Simulation summary

Ru self-diffusion along the coincidence interface of Ru(0001) with Ta-terminated WC-type TaN(0001), 16:13 lattice match, 13.9° rotation, strains of 2.2% and 2.2% in TaN | PBEsol (remark: the same calculation in r2SCAN missed its lab check; an idealized interface) | vacancy formation energy of Ru 1.55 eV | energy of formation of a Ru self-interstitial 4.53 eV